Computed values

Calculations on the fcc Cu(111) / one sheet of graphene / fcc Cu(111) junction (listed from the bottom up, strained by up to 1.3%, close-packed rows parallel, the two leads aligned, taking the sheet's zigzag rows) with PBEsol + Landauer transport (remark: the same calculation in r2SCAN missed its lab check on sharp joins of pure metals; an idealized interface) yield a RA of 17.9 fΩ m², a 1 − T̄ (T̄ = mean electron transmission probability) of 95.3 % and a G/A (Landauer) of 0.05317 ×10¹⁵ S/m².
With LAK on r²SCAN geometries, we obtain for an O atom (bonded to 1 In, 1 Ga and 2 Zn at 1.83 to 2.30 Å) in amorphous InGaZnO4 with a low mass density of 5.53 g cm⁻³ (quenched structure 6, no defects) (remark: such values missed their lab check; a learned potential made the glass) a ¹⁷O C_Q of -3.48 MHz.
With LC-ωPBE-D3(BJ)/SMD//B3LYP-D4, we obtain for the splitting of the silicon–nitrogen bond of Si(OH)2-NH in the Si(OH)2NH(SiH2NH) ring, a molecular model of silicon nitride, on reaction with OH⁻ in water (3 added explicit waters, c(etchant) = 1 mol/L, along the associative path) (remark: this method missed its lab check; ωB97M-V's Si-N barriers are far below those from measured etch rates) a Gibbs free energy barrier at 25 °C (largest rise from the reactants or any preceding minimum) of 47.3 kJ mol⁻¹ and a lg(k/s⁻¹) per bond from Eyring theory at 25 °C and c(etchant) = 1 mol/L of 4.5.
Calculations on a Ga atom (bonded to 4 O; 3.12 Å from the defect) at an O vacancy (charge 0; the missing O was bonded to 1 In, 1 Ga and 1 Zn; nearest metals In at 1.4 Å, Zn at 1.9 Å, Zn at 2.7 Å, Ga at 3.1 Å and In at 3.4 Å) in amorphous indium gallium zinc oxide with an atomic ratio of In:Ga:Zn = 4:2:3 with r2SCAN (remark: not checked against measurements; a learned potential made the glass; with the core hole its sign may differ) yield an initial-state Ga 1s core-level binding energy shift relative to the Ga average in the defect-free film of 0.07 eV and an initial-state contribution to the Ga 1s binding energy shift, referenced to the same atom with no defect present of -0.06 eV.